{"compound": "Ag3O2", "space_group": "R-3m", "method": "MACE-MPA-0 (machine-learned potential)", "lowest optical phonon frequency at Γ (imaginary shown as negative) [cm-1]": 73.65}
{"compound": "Hg7S2Se2Te3", "space_group": "R3m", "method": "Stillinger-Weber (force field)", "lowest optical phonon frequency at Γ (imaginary shown as negative) [cm-1]": 17.50}
{"compound": "Y4CoRhPd", "space_group": "P2/m", "method": "PBEsol", "lowest optical phonon frequency at Γ (imaginary shown as negative) [cm-1]": 53.40}
{"compound": "CoAgCu6", "space_group": "P2/m", "method": "EAM (force field)", "lowest optical phonon frequency at Γ (imaginary shown as negative) [cm-1]": 45.34}
{"compound": "KH2I", "space_group": "P21/m", "method": "rev-vdW-DF2", "lowest optical phonon frequency at Γ (imaginary shown as negative) [cm-1]": -78.93}
{"compound": "Ti3Fe2Pt", "space_group": "P4/mmm", "method": "PET-OMat-S (machine-learned potential)", "lowest optical phonon frequency at Γ (imaginary shown as negative) [cm-1]": 58.81}
{"compound": "TiMnO4", "space_group": "P2_1/c", "method": "SevenNet-0 (machine-learned potential)", "lowest optical phonon frequency at Γ (imaginary shown as negative) [cm-1]": 69.44}
{"compound": "CoPt3Fe12", "space_group": "P4/mmm", "method": "PET-OMat-S (machine-learned potential)", "lowest optical phonon frequency at Γ (imaginary shown as negative) [cm-1]": 74.74}